According to PBE, Ir2PtNiSi4 (space group Pm) (-0.8% biaxial strain in the (100) plane) (remark: doubtful) has an energy relative to the unstrained structure of 2.028 meV per atom.

According to PET-OMAD-S (machine-learned potential), TiSiO4 (space group P-6m2) (+3% uniaxial strain along [1-100]) has an energy relative to the unstrained structure of 4.295 meV per atom and an applied uniaxial stress (σ > 0 for tension) of 2.325 GPa.

At the PBE level, HfSn$_{3}$O$_{8}$ (space group No. 47) (+4.5% biaxial strain in the (010) plane) shows an energy relative to the unstrained structure of 66.70 meV per atom and a mean in-plane stress (negative in compression) of 16.66 GPa.

According to MACE-MPA-0 (machine-learned potential), Zn2As2O7 (space group C2/m) (-2.4% biaxial strain in the (010) plane) has an energy relative to the unstrained structure of 6.611 meV per atom and a mean in-plane stress (negative in compression) of -3.468 GPa.